DFT results

Mo2WSn2S10 (No. 1), In_Sn center, substituted fraction x = 1/4 by DFT-HSE06 (remark: doubtful: it includes the strain energy of another functional's geometry) => substitution energy 0.2 eV
(110)-oriented V2In2O7 surface (No. 12), slab thickness = 10.3 Å by DFT-r2SCAN => maximum spin magnetic moment on a single atom 0.000 μB
(110)-oriented La5CS4 surface (No. 87), slab thickness = 12.9 Å by r2SCAN+SOC => average DOS within approximately ±0.2 eV of the Fermi level 0.431 states/eV per atom
Y5Bi4Se (I4/m) by SevenNet-l3i5 (machine-learned potential) => modulus of rigidity (Hill average) 23.08 GPa, E_Hill 59.98 GPa, elastic modulus C11 107.4 GPa, elastic modulus C12 28.45 GPa, elastic modulus C13 12.92 GPa, elastic modulus C33 125.5 GPa
Ga3PSb2 (No. 146), V_Sb^{×} center (site 2 of 2), 24-atom cell, chemical potentials of the pure elements by DFT-HSE06 (remark: doubtful: it includes the strain energy of another functional's geometry) => formation energy E_f 2.8 eV
Co5RuWNb (No. 25), W_Ru^{×} center, 32-atom cell, chemical potentials of the pure elements by DFT-r2SCAN => formation energy E_f 0.9 eV
(101)-oriented CoSc4 surface (No. 87), slab thickness = 8.9 Å by DFT-PBEsol => mean nearest-neighbor separation 2.479 angstrom, film thickness measured between the outermost atomic centers 8.153 angstrom, separation of the closest pair of atoms 2.255 angstrom
(110)-oriented PdTaTiHf surface (No. 99), slab thickness = 11.4 Å by DFT-r2SCAN => mean nearest-neighbor separation 2.722 angstrom, film thickness measured between the outermost atomic centers 9.318 angstrom, separation of the closest pair of atoms 2.619 angstrom
(100)-oriented Rh2YB2C surface (No. 139), slab thickness = 9.4 Å by SevenNet-l3i5 (machine-learned potential) => surface energy 1.7 J/m^2
YLaBC2 (No. 107) by DFT-r2SCAN => unit-cell parameter a 3.798 angstrom, lattice constant c 11.05 angstrom, density 5.473 g/cm^3, mean nearest-neighbor separation 1.861 angstrom, separation of the closest pair of atoms 1.474 angstrom
Ti5NbO12 (No. 12), V_Ti^{×} center (site 3 of 3), 36-atom simulation cell by GFN1-xTB (tight binding) (remark: doubtful) => average DOS within approximately ±0.4 eV of the Fermi level 0.692 states/eV per atom
β-zinc pyrovanadate (No. 12) by DFT-PBEsol => average electronic part of the relative permittivity 5.601, mean long-wavelength refractive index 2.367
(100)-oriented K2SbBr5 surface (No. 5), slab thickness = 11.8 Å by DFT-PBEsol => ionization potential (IP) 6.1 eV
HfVO4 (C2/m) by r2SCAN+D3(BJ) => theoretical widest band gap in the vicinity of the Fermi level 1.759 eV, theoretical HOMO-LUMO gap 0.945 eV
(100)-oriented Ti2TaSi3 surface (No. 10), slab thickness = 8.4 Å by TM => average DOS within approximately ±0.2 eV of the Fermi level 0.733 states/eV per atom
SnCdPb3S5 (No. 8), H_i^{×} center, 30-atom simulation cell by DFT-HSE06 => theoretical widest band gap in the vicinity of the Fermi level 0.874 eV, theoretical HOMO-LUMO gap 0.000 eV